| compound | symmetry | functional | remark | result |
|---|---|---|---|---|
| La4Ca2As3N2 | I4/mmm, #139 | r2SCAN+rVV10 | - | size of the La NMR quadrupolar coupling CQ 126 MHz; frequency of the uppermost La NQR line 26.7 MHz; electric field gradient Vzz at N 1.91 ×10²¹ V/m²; ηQ(N) 0.00; size of the N NMR quadrupolar coupling CQ 0.943 MHz; frequency of the uppermost N NQR line 0.708 MHz |
| Ga2ZnMgSr | I-4m2, #119 | DFT (r2SCAN) | metallic, and in good metals electrons carry most of the heat | electronic thermal conductivity from the Wiedemann–Franz law at 300 K 53 W/(m·K); B/G 1.41; longitudinal sound velocity 4.55 km/s; S-wave velocity VS 2.75 km/s; mean sound velocity vm 3.04 km/s; Debye temp. 323 K; κL,min 0.71 W/(m·K) |
| AgCeBaSe2S | Cmcm, #63 | r2SCAN+rVV10 shifted to the HSE06 gap | - | refractive index at 589 nm for light polarized along a 2.50; refractive index along the b axis at 589 nm 2.43; refractive index along the c axis at 589 nm 2.46 |
| Ba2InGa2As4 | C2/m | r2SCAN+rVV10 | - | Ba 5d contribution to N(EF) in states per eV per Ba atom 0.25; In 5s contribution to N(EF) in states per eV per In atom 0.40; In 5p contribution to N(EF) in states per eV per In atom 0.087; Ga 4s contribution to N(EF) in states per eV per Ga atom 0.13; Ga 4p contribution to N(EF) in states per eV per Ga atom 0.099; As 4s contribution to N(EF) in states per eV per As atom 0.016 |
| C18H18Cl2F4N2Pd | P-1, #2 | r2SCAN+rVV10 | - | electron effective mass along a direction 6° from [011] 7.4 m_e; electron effective mass along a direction 11° from [11−1] 22 m_e; me* (21° from a*) 31 m_e |
| Al2Ni9Sc | P4/mmm, #123 | DFT (r2SCAN) | - | hyperbolic bandwidth 0.00 eV; interband ε2 averaged over 800–2500 nm 49 |
| In3Nb4Y2C3 | C2/c, #15 | DFT (r2SCAN) | - | electric field gradient Vzz at Y 3.69 ×10²¹ V/m²; ηQ(Y) 0.64 |
| La6As5S | C2/m, #12 | r2SCAN+rVV10 | - | real part of the dielectric function at 633 nm 9.2; ε″(633 nm) 7.6 |
| CeRuSi2 | P21/m | DFT (r2SCAN) | - | E_form -0.9 eV/atom |
| PtTiSi | Pnma, #62 | DFT (r2SCAN) | - | volume-normalised absorption cross-section of a small spherical particle in water over 400–700 nm 14 μm²/μm³; volume-normalised absorption cross-section of a small spherical particle in water over 700–1350 nm 3.5 μm²/μm³ |
| RbSbAs2O8 | P-3, #147 | hybrid DFT (HSE06) | - | calculated smallest direct gap 4.60 eV; calculated band gap with SOC 4.41 eV; calculated spin-orbit-corrected direct band-gap energy 4.59 eV |
| ordered Ba1.5Ca0.5PCl | Cm, #8 | r2SCAN+rVV10 | - | average Bader volume of Ba 29.0 Å3; average Bader volume of Ca 15.9 Å3; average Bader volume of P 41.8 Å3; average Bader volume of Cl 36.0 Å3 |
| Y6C3Te | P21/m, #11 | DFT (r2SCAN) | - | shear modulus G 42.2 GPa; elastic modulus 107 GPa; ν 0.26; D_calc 5.23 g/cm3; bulk modulus B 75.0 GPa; universal anisotropy index (5G_V/GR + KV/KR − 6) 0.15 |
| VLiHP2O7 | P-1, #2 | r2SCAN+U | - | electron DOS effective mass 0.56 m_e; effective DOS Nc (T = 300 K) 1e+19 cm⁻³; energy distance to the next-lowest conduction band with the same spin orientation 0.64 eV; hole DOS effective mass 35 m_e; hole effective density of states (Nv) at 300 K 5.1e+21 cm⁻³; energy offset ΔE to the next same-spin valence band 0.01 eV |
| Y5MgCu4 | P4/mmm | DFT (r2SCAN) | - | number of electrons in occupied 4d states per Y atom 2.3; mean energy of the filled yttrium 4d states measured from the Fermi level -1.82 eV; number of electrons in occupied 3d states per Cu atom 9.7; mean energy of the filled copper 3d states measured from the Fermi level -3.15 eV |
| BiZr2S | R3m, #160 | DFT (r2SCAN) | - | volume-normalised absorption cross-section of a small spherical particle in water over 400–700 nm 14 μm²/μm³; volume-normalised absorption cross-section of a small spherical particle in water over 700–1350 nm 4.4 μm²/μm³ |